Computed values

r2SCAN meta-GGA run on AgCa3Mg2 (P4/mmm), In substituting for Mg, 1 in 8 finished: unit cell dimension a = 3.756 Å, c = 12.21 Å, average nearest-neighbor distance at the 14-coordinate dopant site = 3.592 Å, volumetric strain based on volume per atom = -1.284 %
r2SCAN meta-GGA run on C6Ta3Ti2W (P-1) finished: unit cell dimension a = 3.115 Å, lattice parameter b = 5.377 Å, c = 8.236 Å